First-principles data

## MgAl2O4 spinel in Fd-3m, Ni on Al's site
DD-RSH-CAM results
remark: a further charge may be stable; this method missed its lab check
most positive stable charge state: 1 e
lowest stable charge state q: -1 e

## clean InAs(110), etch step *AsH2 + *AsH → *As + AsH3(g) (AsH3 forming from AsH2 and a neighbouring AsH; once the site has reacted with 3 HBr), cell area 1.57 nm²
r²SCAN+rVV10 results
remark: not checked against measurements; a higher saddle may lie on the way; the initial surface may have a lower form
kinetic barrier: 1.36 eV
energy barrier of the back reaction from the adsorbed products: 0.55 eV

## rhombohedral LaAlO₃ in R-3c, no. 167, nearest-neighbor v_O–Mg_Al pair, charge -1, atom: Mg with 5 O at 1.98 to 2.01 Å, part of the defect
HSE06 ΔSCF on r²SCAN geometries results
remark: such values missed their lab check, which had only other elements; the frozen core may make Mg's shifts 10 to 20% too large
Mg 2p XPS chemical shift vs. Mg on the Al site (q = -1): -0.12 eV

## hydroxylated α-Al2O3(1-102), with 4.1 terminal OH and 4.1 bridging OH per nm², gain peak (mostly the O-H stretch of hydrogen-bonded OH bonded to three Al; the 3rd highest in wavenumber of 3 such) in the infrared difference spectrum (after less before, reacting groups only, field normal to the surface, 20 cm-1 line width) of the step O-H* + SiMe3(NMe2) → O-SiMe3* + HNMe2, 1.2 nm² cell
r²SCAN+rVV10 results
remark: such values missed their lab check in r2SCAN+rVV10; the product may have lower forms
band position (harmonic approximation): 2812 cm-1

## a single F adatom on monolayer 1T-ZrS2
rev-vdW-DF2 results
remark: not checked against measurements
E_b of the adatom relative to the free atom (negative = bound): -2.996 eV

## gaseous SnOI2, name: diiodooxotin
binary-encounter-Bethe (BEB) theory on G0W0 levels//ωB97X-D3(BJ) results
remark: not checked against measurements
Maxwell-averaged electron ionisation rate coefficient ⟨σv⟩ at T_e = 2 eV: 6.2e-16 m³/s
Maxwell-averaged electron ionisation rate coefficient ⟨σv⟩ at T_e = 3 eV: 4.9e-15 m³/s
Maxwell-averaged electron ionisation rate coefficient ⟨σv⟩ at T_e = 5 eV: 2.9e-14 m³/s
Maxwell-averaged electron ionisation rate coefficient ⟨σv⟩ at T_e = 10 eV: 1.3e-13 m³/s

## entrance-channel complex of the gas-phase ReF₆ + AlH₃ → ReHF₅ + AlH₂F exchange reaction, S = 1/2
ωB97X-D3(BJ) results
Re–F separation for the bond that undergoes scission in the reaction: 1.90 Å
Mayer bond order (MBO) of the Re–F bond cleaved during the reaction: 0.77
Al–H separation for the bond that undergoes scission in the reaction: 1.59 Å
Mayer bond order (MBO) of the Al–H bond cleaved during the reaction: 0.94
r_Re–H (bond formed during the reaction): 3.64 Å
Re–H Mayer BO (bond made in the reaction): 0.00

## NiSi₂ in Fm-3m, no. 225, K_Ni, chemical potentials bounded by the elemental phases or spontaneous vacancy formation, competing compounds not considered
PBEsol on r²SCAN geometries results
remark: not checked against measurements
solution energy of K under Ni-rich conditions, relative to bulk K: 8.09 eV
solution energy of K under Si-rich conditions, relative to bulk K: 6.74 eV

## bare monoclinic HfO2(-111), one impact of a neutral 25 eV Ar atom, incident at 30° from the normal, on a line that passes 0.55 Å from Hf 1.2 Å below the top and 1.68 Å from O 0.6 Å below the top, slab at 0 K, depths below the host's highest atom, negative above it
r²SCAN molecular dynamics results
remark: one trajectory, not a mean
rise in potential energy 37 fs into the simulation: 7.00 eV
rise in potential energy 45.6 fs into the simulation: 3.92 eV
rise in potential energy 54.2 fs into the simulation: 5.41 eV
rise in potential energy 62.7 fs into the simulation: 6.52 eV
rise in potential energy 71.1 fs into the simulation: 7.07 eV
rise in potential energy 79.6 fs into the simulation: 7.36 eV

## WN in Pm-3m, no. 221, Snᵢ
r2SCAN results
remark: not checked against measurements; it pushes an atom of W off its site
dissolution energy of Sn, referenced to bulk Sn: 4.80 eV

## Zn_5 on clean RuO₂(110), no chemical reaction with the support
PBEsol results
remark: the same calculation in r2SCAN+rVV10 missed its lab check; the slab's magnetism may be an artefact
E(heaped or upright) − E(flat-lying): 0.18 eV

## interstitial C near the interface of SiO2 on the polar faces of 4H-SiC (model 3), 3.6 Å into the 4H-SiC from interface 2, the C face, (000-1), of 4H-SiC against SiO2, bonded to 1 C + 3 Si at charge +2, bonded to 1 C + 3 Si at charge -2
TASK results
remark: one site in one model; includes a wider rearrangement of the stack; not converged with the cell's size; its depth differs with its charge; the same calculation in HSE06 missed its lab check
(-1/-2) charge transition level above the VBM of 4H-SiC: 2.21 eV

## isolated Pt adatom on Co(0001) under 1.5% biaxial tensile strain
transition-state theory on RPBE results
remark: not checked against measurements; only a scale, as the barrier is under 3 kT
single-path hopping rate in the most favorable direction at 400 °C: 1e+11 s⁻¹

## dissociation of adsorbed RhCl(PF₃)₂ into adsorbed Rh(PF₃)₂ and Cl on CO-precovered Rh(211) (7.3 CO per nm²), A = 1.78 nm²
harmonic transition-state theory on rev-vdW-DF2 results
remark: this method missed its lab check on clean surfaces' barriers; it may split as it lands; may be too fast, as any rise to the separated fragments isn't counted
log₁₀ of the forward rate constant k_f (s⁻¹) at 200 °C: 10.8
log₁₀ of the forward rate constant k_f (s⁻¹) at 300 °C: 11.1
log₁₀ of the forward rate constant k_f (s⁻¹) at 400 °C: 11.3

## adsorbed Si₃H₈ reacting with adsorbed I to give adsorbed SiH₃SiH₂SiH₂ plus adsorbed HI on the Si-terminated (10-12) surface of TaSi₂ precovered with 6.5 I per nm², A = 1.53 nm²
harmonic transition-state theory on RPBE//rev-vdW-DF2 results
remark: the surface itself rearranges; an adsorbed state may be short-lived; the barrier may be too high, as the path starts above the reactants' lowest state; the layer rearranges into a higher form than its reference, and a lower one may exist; the search may have missed a lower arrangement of the layer; a lower path, on which other bonds change too, may exist
log10 of the reverse reaction rate per site in s⁻¹ at unit coverages and 300 °C: -3.6

## one Ir_Ti substitutional defect at 0.2 Å depth under the TiN(100) surface
BEEF-vdW on rescaled rev-vdW-DF2 geometries results
remark: the same calculation in rev-vdW-DF2 missed its lab check on pure metals
substitutional energy of Ir at the Ti site (μ_Ir and μ_Ti from the pure solids): 5.25 eV
segregation energy relative to the equivalent site 4.2 Å below the surface (negative if this site is favored): -1.44 eV

## amorphous Ga-Zn mixed oxide with a molar Ga-to-Zn ratio of 1:5, O atom (neighbours Zn at 1.89 Å (which has 4 O), Zn at 1.89 Å (4 O), Zn at 1.94 Å (4 O); 2.55 Å from the defect) at interstitial H (charge -1; as H on metal; nearest metals Zn at 1.6 Å, Zn at 1.7 Å, Zn at 2.4 Å, Zn at 2.4 Å and Zn at 3.0 Å)
HSE06 on r²SCAN geometries results
remark: such values missed their lab check; a learned potential made the glass; usually not the lowest form at this charge
¹⁷O C_Q: 4.69 MHz
η_Q: 0.70

## MgF₂(110) slab, ligand transfer F* + Ga(CH3)3 → CH3* + GaF(CH3)2, which hands CH3 to a top Mg atom (originally bonded to 5 F), cell area 1.58 nm²
r²SCAN+rVV10 results
remark: not checked against measurements; the ligand ends on another atom
reaction energy at infinite separation of both reactants and products: 1.65 eV

## initially bare Ir(100), after adsorbing 10.2 O per nm², 1.18 nm² cell
RPBE//r²SCAN+rVV10 results
remark: a rebuilt layer, which a real surface needn't reach; r2SCAN+rVV10 missed its lab check on level shifts
electron work function: 6.16 eV
work function change relative to the unmodified surface: 0.76 eV

## (10-10) face of α-quartz SiO₂ carrying 7.6 vicinal silanol groups per nm², etch step (*O)2Si(OH)2 + H2O(g) + H2O(g) → (*O)Si(OH)3 + *OH + H2O(g) (H2O breaking the Si-O back bond, with a second H2O as the proton's relay; once the site has reacted with 1 H2O), in-plane cell area of 1.31 nm²
r²SCAN+rVV10 results
vacuum-aligned highest occupied level of the product slab, free of gaseous products: -7.86 eV
E_LUMO − E_vac of the slab (after the step, any gaseous product desorbed): -1.64 eV
change in supercell dipole along the outward surface normal, from the pre-reaction surface to the post-reaction surface free of gaseous products: 0.45 e Å

## ZnTe, As_Te, defects of charge -1, ignoring scattering from mobile carriers
r²SCAN + T-matrix and Boltzmann transport results
remark: this method missed its lab check on dopants that give free carriers; the defect's scattering is probably a little low
defect concentration for a 10% reduction in lattice thermal conductivity at 300 K: 1e+20 cm⁻³

## Si3Ge (P-4m2) with In on 0.521% of the Si sites (1.9×10²⁰ cm⁻³), ordered alloy, periodic array of neutral dopants, site beside 2 Si and 2 Ge, at the undoped r2SCAN lattice, site symmetry mm2, no spin-orbit coupling
TASK on r²SCAN geometries results
remark: not checked against measurements; another form is close in energy, and other methods may prefer it
shift of the valence band maximum on doping, referenced to the host atomic cores: 0.077 eV
Bloch spectral weight of the VB edge: 84 %
proportion of the VBM wavefunction residing on In: 3.3 %
change in CBM energy due to doping, with the host atom cores as reference: 0.013 eV
unfolded weight at the conduction band edge E_c: 99 %
CBM weight on In: 0.3 %

## In-Ga-Zn oxide (amorphous, 5:1:6 metal atomic ratio), O atom (bonded to 1 In and 3 Zn; 3.10 Å from the defect) at interstitial H (charge -1; as H on metal; nearest metals Zn at 1.6 Å, In at 2.0 Å, Zn at 2.4 Å, Zn at 2.6 Å and Zn at 3.2 Å)
HSE06 on r²SCAN geometries results
remark: such values missed their lab check; a learned potential made the glass; usually not the lowest form at this charge; includes a lasting rearrangement of the glass
¹⁷O C_Q: -4.73 MHz

## β-Si₃N₄ (0001) with surface densities of 6.0 nm⁻² for OH and 6.0 nm⁻² for NH, reacted Hf(NEtMe)4 (turned into C12H33HfN4 (with H from the slab, on O)), surface coverage 0.67 nm⁻²
r²SCAN on r²SCAN+rVV10 geometries results
remark: the surface is metastable, as it has a lower form; other products may be lower
E_vac(with adsorbate) − E_vac(without adsorbate): -1.01 eV